Calculated properties

* hexagonal LiKSe (space group P6̄m2, hexagonal): GGA-PBEsol elastic stiffness c13 7.94 GPa, elastic stiffness c33 40.81 GPa, elastic stiffness c44 11.31 GPa, Poisson's ratio (Hill) 0.232, polycrystalline longitudinal sound velocity 4.096 km s⁻¹, transverse sound velocity v_t of the polycrystalline aggregate 2.420 km s⁻¹
* tetragonal Ga₄Co₃Mn (space group P4/mmm, tetragonal): GGA-PBEsol elastic stiffness c13 156.2 GPa, elastic stiffness c33 197.5 GPa, elastic stiffness c44 120.0 GPa, largest single-site spin moment (m_max) 2.365 μ_B, Poisson's ratio (Hill) 0.306, polycrystalline longitudinal sound velocity 5.627 km s⁻¹
* TaRu2Cu (space group I-4m2): HSE elastic stiffness c13 193.3 GPa, elastic stiffness c33 399.9 GPa, elastic stiffness c44 130.0 GPa, Poisson's ratio (Hill) 0.331, polycrystalline longitudinal sound velocity 5.466 km s⁻¹, transverse sound velocity v_t of the polycrystalline aggregate 2.750 km s⁻¹
* tetragonal InScMg₂ (space group P4/mmm, tetragonal): GGA-PBEsol elastic stiffness c13 31.88 GPa, elastic stiffness c33 93.76 GPa, elastic stiffness c44 47.12 GPa, Poisson's ratio (Hill) 0.286
* tetragonal AgScSe₂ (space group P4̄2₁m, tetragonal): GGA-PBEsol elastic stiffness c13 56.25 GPa, elastic stiffness c33 87.69 GPa, elastic stiffness c44 39.17 GPa, Poisson's ratio (Hill) 0.300, polycrystalline longitudinal sound velocity 4.217 km s⁻¹, transverse sound velocity v_t of the polycrystalline aggregate 2.255 km s⁻¹
* rhombohedral Rh₂ZrHfSb₂ (space group R3m, rhombohedral): GGA-PBEsol elastic stiffness c13 106.2 GPa, elastic stiffness c33 251.2 GPa, elastic stiffness c44 67.42 GPa, Poisson's ratio (Hill) 0.305, polycrystalline longitudinal sound velocity 5.017 km s⁻¹, transverse sound velocity v_t of the polycrystalline aggregate 2.659 km s⁻¹
* BaAgCuSi (space group R3m): GGA-PBEsol elastic stiffness c13 30.68 GPa, elastic stiffness c33 86.44 GPa, elastic stiffness c44 14.87 GPa, free-carrier plasma energy averaged over all directions 4.586 eV, ħω_p,ab 5.223 eV, c-axis unscreened plasma energy 2.923 eV
* InSiCN (space group P3m1): GGA-PBEsol elastic stiffness c13 80.65 GPa, elastic stiffness c33 424.0 GPa, elastic stiffness c44 72.84 GPa, Poisson's ratio (Hill) 0.259, Vickers hardness H_V from an empirical formula 14.98 GPa, polycrystalline longitudinal sound velocity 7.376 km s⁻¹
* tetragonal Mg₄HgS₅ (space group I4̄m2, tetragonal): HSE elastic stiffness c13 51.92 GPa, elastic stiffness c33 71.18 GPa, elastic stiffness c44 30.08 GPa, Poisson's ratio (Hill) 0.347, polycrystalline longitudinal sound velocity 5.141 km s⁻¹, transverse sound velocity v_t of the polycrystalline aggregate 2.486 km s⁻¹
* tetragonal ZnAuIrZr (space group I4̄m2, tetragonal): GGA-PBEsol elastic stiffness c13 157.4 GPa, elastic stiffness c33 292.7 GPa, elastic stiffness c44 66.30 GPa, ħω_p,ab 1.749 eV, direction-averaged resistivity scaling figure of merit (ρ_0λ) 72.50 10⁻¹⁶ Ω m², Poisson's ratio (Hill) 0.377
* Ru2CuAl (space group P4/mmm): LDA elastic stiffness c13 208.8 GPa, elastic stiffness c33 319.6 GPa, elastic stiffness c44 177.2 GPa, Poisson's ratio (Hill) 0.303, polycrystalline longitudinal sound velocity 6.375 km s⁻¹, transverse sound velocity v_t of the polycrystalline aggregate 3.388 km s⁻¹
* tetragonal CdAgAsO₄ (space group I4̄, tetragonal): GGA-PBEsol elastic stiffness c13 26.25 GPa, elastic stiffness c33 37.97 GPa, elastic stiffness c44 8.59 GPa, Poisson's ratio (Hill) 0.390
* tetragonal MgSr₂Ba (space group P4mm, tetragonal): GGA-PBEsol elastic stiffness c13 12.34 GPa, elastic stiffness c33 17.08 GPa, elastic stiffness c44 13.81 GPa, free-carrier plasma energy averaged over all directions 2.434 eV, ħω_p,ab 2.525 eV, c-axis unscreened plasma energy 2.243 eV
* trigonal Zn₆Cd₂S₅Se₃ (space group P3m1, trigonal): GGA-PBEsol elastic stiffness c13 43.39 GPa, elastic stiffness c33 128.9 GPa, elastic stiffness c44 20.01 GPa, Poisson's ratio (Hill) 0.332, polycrystalline longitudinal sound velocity 4.569 km s⁻¹, transverse sound velocity v_t of the polycrystalline aggregate 2.291 km s⁻¹
* tetragonal Rh₂MgSi (space group P4/mmm, tetragonal): GGA-PBEsol elastic stiffness c13 132.4 GPa, elastic stiffness c33 150.0 GPa, elastic stiffness c44 85.24 GPa, free-carrier plasma energy averaged over all directions 4.952 eV, ħω_p,ab 4.700 eV, c-axis unscreened plasma energy 5.422 eV
* tetragonal InCu₂Ca (space group P4/mmm, tetragonal): vdW-DF-cx elastic stiffness c13 51.27 GPa, elastic stiffness c33 86.51 GPa, elastic stiffness c44 33.40 GPa, Poisson's ratio (Hill) 0.302, polycrystalline longitudinal sound velocity 4.126 km s⁻¹, transverse sound velocity v_t of the polycrystalline aggregate 2.199 km s⁻¹